Simulation summary

Crystal & Symmetry & Case & Method & Remark & Result \\
\hline
hydrogen-terminated silicon (100)-(2×1) with one hydrogen atom at each end of every dimer & - & band of the bend of SiH bonded to three Si (4 modes per cell) at the reacting site after the step Si-H* + Hf(NEtMe)4 → Si-Hf(NEtMe)3* + HNEtMe, supercell cross-section 1.2 nm² & rev-vdW-DF2 & not checked against measurements; the product may have lower forms & infrared intensity (per cell, field normal to the surface) 0.4 km/mol \\
bare W(110) surface & - & reaction [C5H4N]* + Mo(NtBu)2(NMe2)2 → NMe2* + [C5H4N]Mo(NtBu)2(NMe2)* (Mo(NtBu)2(NMe2)2 = bis(tert-butylimido)bis(dimethylamido)molybdenum) at a full inhibitor layer of pyridine (bound by pyridine → C5H4N* + ½ H2; 4.7 per nm²), A = 1.48 nm², P = 10 Pa & transition-state theory on optB88-vdW//r²SCAN+rVV10 & not checked against measurements; from a constrained structure, not a true saddle; the final products' energy is unknown; with estimated vibrations & log10 of the net rate per site in s⁻¹, ignoring competing reactions (150 °C) -66.0; log10 of the net rate per site in s⁻¹, ignoring competing reactions (250 °C) -54.7; log10 of the net rate per site in s⁻¹, ignoring competing reactions (350 °C) -46.9 \\
subsurface O interstitial at the Si-terminated C54 TiSi2(111) surface & - & axes a < b < c, 1.5 O atoms/nm², most stable site 2.15 to 4.3 Å deep & BEEF-vdW on rescaled rev-vdW-DF2 geometries & the same calculation in rev-vdW-DF2 missed its lab check on pure metals; the clean surface is partly reconstructed & absorption energy (O taken from gaseous H2O minus H2, negative if exothermic) 1.02 eV; energy relative to O on the surface 2.08 eV \\
CO2 adsorbed on Si-terminated ZrSi2(021) (axes c < a < b) & - & - & rev-vdW-DF2 & this method missed its lab check on binding energies & harmonic free energy of adsorption at 10 Pa (200 °C) 0.41 eV; harmonic free energy of adsorption at 10 Pa (300 °C) 0.66 eV; harmonic free energy of adsorption at 10 Pa (400 °C) 0.91 eV \\
MnP-type RhSi(010) with one adsorbed O atom per cell & - & 142 Å² surface cell & r2SCAN meta-GGA & not checked against measurements & fraction of reflected electrons that keep their in-plane wavevector 0.73; fraction of electrons reflected into another band 0.46 \\
electron-impact fragmentation of PHF2 gas into the cation PF2⁺ and the atomic anion H⁻ & - & - & CCSD(T)//ωB97X-D3(BJ) & not checked against measurements & thermochemical threshold energy at 0 K 11.28 eV \\
pristine Mo(110) & - & ordered monolayer of the carboxylic acid C13H26O2 (R-COOH → RCOO* + ½ H2, R = dodecyl), molecules packed at 3.58 per nm², 1 to a cell & rev-vdW-DF2 & this kind of calculation missed its lab check; such tilts were far too large; a carboxylate has bent over, and binds through its carbon too & tilt of the tails from the surface normal 51 degrees \\
amorphous InGaZnO4 of low density (5.53 g/cm³) & - & O atom (bonded to 3 In and 1 Zn at 2.00 to 2.49 Å), defect-free, quenched sample 1 & LAK on r²SCAN geometries & such values missed their lab check; a learned potential made the glass & quadrupole coupling C_Q of ¹⁷O -2.35 MHz \\
LaNiO3(001)/Pca2_1-Hf0.5Zr0.5O2(001)/LaNiO3(001) heterostructure in short circuit with LaO electrode termination at both interfaces & - & 8 cation planes thick, ordered alloy, cubic perovskite LaNiO3 strained to fit the film, abrupt single-domain model, polarization counted from cubic fluorite, planes counted from the interface that the polarization points away from & r²SCAN+rVV10 & not checked against measurements; the electrode is strained by up to 6.2%; an electrode reconstructed & density of states at the Fermi level in cation plane 1 0.0049 per eV per cation; density of states at the Fermi level in cation plane 2 0.00032 per eV per cation; density of states at the Fermi level in cation plane 3 1.9e-05 per eV per cation; density of states at the Fermi level in cation plane 4 1.7e-06 per eV per cation; density of states at the Fermi level in cation plane 5 4.1e-07 per eV per cation; density of states at the Fermi level in cation plane 6 4e-06 per eV per cation \\
butanal adsorbed on amorphous Si3N4 with 4.3 NH2 and 4.3 NH per nm² & - & coverage 0.86 per nm², intact & r²SCAN+rVV10 & one small patch, and a learned potential made the glass; the surface is metastable, as it has a lower form; at best metastable, as a reacted form is lower in r2SCAN+rVV10 & net Bader charge on the adsorbate -0.48 e; vacuum level shift on adsorption -0.06 eV \\
reactant complex of the gas-phase reaction HfCpCl3 + Si(OSiH3)3 → HfCpCl2 + SiCl(OSiH3)3 & - & doublet; second reactant: a molecular model of an E′ centre, which is a threefold Si with an unpaired electron; surface modeled: silica & PW6B95-D3(BJ)//ωB97X-D3(BJ) & not checked against measurements; strong spin-orbit coupling is left out & enthalpy at 298 K relative to the separated reactants -72.4 kJ/mol \\
bare Cu(111) & - & reaction RuO4 → RuO4* (between the inhibitors) at a full inhibitor layer of butylphosphonic acid (bound by BuPO3H2 → PC4H10O3* + ½ H2; 5.4 per nm²), less one molecule per cell,, 1.48 nm² cell, gas at 10 Pa & transition-state theory on optB88-vdW//r²SCAN+rVV10 & not checked against measurements; from a constrained structure, not a true saddle; the adsorbed precursor is ionized, so this holds only at about one per cell; the inhibitors move aside, over an unknown barrier; the reference layer relaxed to a lower form; the top may be a constrained point on the way into the layer; with estimated vibrations & log10 of the net rate per site in s⁻¹, ignoring competing reactions (150 °C) -0.5; log10 of the net rate per site in s⁻¹, ignoring competing reactions (250 °C) -1.6; log10 of the net rate per site in s⁻¹, ignoring competing reactions (350 °C) -3.3 \\
an extra H atom in amorphous Ti42Si8N50 & - & mean over cells, without zero-point energy & RPBE on rescaled r²SCAN geometries & not checked against measurements; the glass itself settled at a site, which makes this unsure; a learned potential made the glass & solution energy at the most stable site (per atom, from H2 gas) -0.40 eV \\
wurtzite GaN with 33.3% Sc on the cation sublattice & - & +3% biaxially strained (0001) film, disorder represented by a single Ga32Sc16N48 SQS, concerted polarization flip through the flat-layered hexagonal structure & DFT (PBEsol) & not checked against measurements & switching barrier 158.7 meV per formula unit; energy of the reversed state relative to the start, with the dopants left in place 0.7 meV per formula unit \\
Si0.5Ge0.5(100)-(2×1):H with one H per dimer atom & - & O atom (bonded to O, and to Si of the surface; one of 2 alike) of intact adsorbed O3, surface coverage 0.82 nm⁻² & r²SCAN ΔSCF on r²SCAN+rVV10 geometries & not checked against measurements; one random arrangement of the alloy; at best metastable, as a reacted form is lower; a bond of the surface opens & initial-state part of the O 1s shift (relative to O bonded to O in gaseous O3) -1.68 eV \\
3-layer MoS2 with AbA CaC AbA stacking & - & sites labeled bottom to top, uppercase for anions, external vertical field D/ε0, upward taken as positive, frozen geometry, potential in the vacuum above minus that below, external linear potential removed & HSE06 on r²SCAN+rVV10 geometries & not checked against measurements & electrostatic potential step at -2 V/nm -3041.3 mV; electrostatic potential step at 0 V/nm 0.0 mV; electrostatic potential step at 2 V/nm 3041.4 mV \\
BaTiO3 defect pyrochlore & - & stress-free, space group Cc & HSE06 on r²SCAN+rVV10 geometries & not checked against measurements; the defect-pyrochlore cell is probably only metastable; the defect-pyrochlore cell's phonons weren't tested & calculated band gap 0.89 eV \\
methylated a-SiO2 representing SiOCH, with surface densities of 2.8 nm⁻² for Si-CH3 and 1.4 nm⁻² for OH & - & reaction Ru(tmm)(CO)3 → Ru(tmm)(CO)2* + CO (Ru(tmm)(CO)3 = tricarbonyl(trimethylenemethane)ruthenium) at a full inhibitor layer of butanoic acid (bound by nPrCOOH + OH* → C4H7O2* + H2O; 0.7 per nm²), simulation cell cross-section 1.45 nm² & r²SCAN+rVV10 & an unconfirmed saddle; one patch of a glass that a learned potential made; the slab may have a lower form & reacting Ru-O distance at the transition state 2.71 Å; reacting Ru-C distance at the transition state 2.79 Å \\
interstitial N in a stack of monoclinic HfO2(010) sandwiched between TiN(001) electrodes & - & separation of 2.1 Å from the electrode's top atomic plane facing interface 1, areal concentration 9.4×10¹³ cm⁻² & r2SCAN meta-GGA & one site in one model; the defect moves or rebonds away from this site; includes a wider rearrangement of the stack; only its sign was checked against measurements & shift of the electron barrier (positive if the effective work function rises) 0.52 eV \\
single gas-phase pair of neutral V and Se atoms & - & lowest state found, a positive value means Se is the positive end of the dipole & scalar-relativistic r²SCAN & - & dipole moment (0.6 Å apart) 0.04 D; dipole moment (0.7 Å apart) 0.79 D; dipole moment (0.8 Å apart) 1.43 D; dipole moment (0.9 Å apart) 1.28 D; dipole moment (1 Å apart) 0.05 D; dipole moment (1.1 Å apart) -0.38 D \\
hydrogen-terminated germanium (100)-(2×1) with one hydrogen atom at each end of every dimer & - & band of the torsion of CH3 bonded to N (mixed with the skeletal bend at Hf bonded to Ge and three N; 3 modes per cell) at the reacting site after the step Ge-H* + Hf(NMe2)4 → Ge-Hf(NMe2)3* + HNMe2, supercell cross-section 1.3 nm² & rev-vdW-DF2 & the product may have lower forms & harmonic wavenumber (intensity-weighted mean) 303 cm-1 \\
AlH3(N(CH3)3) adsorbed on Ru(0001) precovered with 13.8 Al per nm² & - & 1.02 nm² cell & rev-vdW-DF2 & this method missed its lab check on clean surfaces; an adsorbed state may be short-lived; it may split as it lands & change in adsorption energy from the clean surface (positive if weaker) 3.21 eV \\
single gas-phase pair of neutral O and Zn atoms & - & for the lowest-energy unrestricted determinant found & scalar-relativistic Hartree-Fock & unlike r2SCAN's & net number of unpaired spins (1.5 Å apart) 2; net number of unpaired spins (1.6 Å apart) 2 \\
Zr_Hf at the 180° domain wall on (100) in polar orthorhombic HfO2 (space group Pca2_1) & - & DW type: tetragonal pattern conserved with no polar-layer offset, charge: 0, defect position in nonpolar parent cell: (0.5, 0, 0.5), DW area per defect: 51 Å² & HSE06 on r²SCAN+rVV10 geometries & not checked against measurements & size of its energy difference between the two domains 0.000 eV \\
CH3C(CH3)NCCH adsorbed on the Co/Si termination of CoSi(100) & - & - & r²SCAN+rVV10//rev-vdW-DF2 & the same calculation in rev-vdW-DF2 missed its lab check on binding energies; the slab's lower magnetic state isn't used & harmonic free energy of adsorption at 10 Pa (200 °C) -1.29 eV; harmonic free energy of adsorption at 10 Pa (300 °C) -0.98 eV; harmonic free energy of adsorption at 10 Pa (400 °C) -0.66 eV \\
CrB-type AlZr & - & - & r2SCAN meta-GGA & not checked against measurements & ballistic conductance per area (across the (111) plane) 0.698 ×10¹⁵ S/m²; ballistic conductance per area (mean over all planes) 0.574 ×10¹⁵ S/m² \\
4H-SiC (P63mc) with a substitutional Ga concentration of 1.3×10²¹/cm³ (2.78% of Si lattice sites) & - & ordered neutral h-site dopants, 4 C neighbors, undoped-host lattice (r2SCAN), site sym. 3m, w/o SOC & HSE06 on r²SCAN geometries & not checked against measurements; another form is close in energy, and other methods may prefer it & number of free holes per dopant 1 \\
monoclinic ZrO2 & P21/c & Te on O's site, in its lowest form at each charge & HSE06 hybrid DFT & not checked against measurements & relaxation volume (charge -1, Fermi level at the valence band top) 14.5 Å³; relaxation volume (charge -1, Fermi level at the conduction band bottom) 15.0 Å³ \\
wurtzite beryllium monoxide & - & Ta dopant on a Be site (TaBe) & DD-RSH-CAM & spin-orbit coupling matters here, and is left out; less sure for a partly filled d or f shell; the host's gap may be too wide & transition level above valence band (0/-1) 9.02 eV; transition level below conduction band (0/-1) 2.65 eV \\
non-crystalline In–Ga–Zn oxide with [In]:[Ga]:[Zn] = 1:1:4 & - & In atom (neighbours O at 2.13, 2.19, 2.21 and 2.33 Å; H at 1.80 Å; nearest metal Zn at 3.07 Å; 1.8 Å from the defect) at interstitial H (charge -1; as H on metal; nearest metals In at 1.8 Å, In at 2.0 Å, Zn at 3.0 Å, Zn at 3.0 Å and Zn at 3.2 Å) & HSE06 ΔSCF on r²SCAN geometries & not checked against measurements; a learned potential made the glass; usually not the lowest form at this charge; includes a lasting rearrangement of the glass; without the cell's charged background, about 0.2 eV higher per unit of positive charge & core-level In 3d binding-energy shift (relative to its element's mean in the defect-free film) 0.23 eV \\
amorphous In-Zn oxide (In:Zn = 2:1) & - & O atom (bonded to 3 In; 2.56 Å from the defect) at an O vacancy holding one H (charge -1; as H on metal; the missing O was bonded to 3 In; nearest metals In at 1.5 Å, In at 2.1 Å, In at 2.4 Å, Zn at 2.4 Å and In at 3.6 Å) & r2SCAN meta-GGA & such values missed their lab check; a learned potential made the glass; it may ionize in a larger cell; metals trap two of the electrons, and in HSE06 such forms are almost never as stable as charge +1; includes a lasting rearrangement of the glass & quadrupole coupling C_Q of ¹⁷O 5.58 MHz; field-gradient asymmetry η 0.39 \\
CHC* adlayer on Ni–Si-terminated NiSi(010) (cell axes b < a < c) & - & cell cross-section 1.16 nm^2 & rev-vdW-DF2 & - & work function (0.9 per nm²) 4.82 eV; mean Bader charge per adsorbate (0.9 per nm²) -2.01 e \\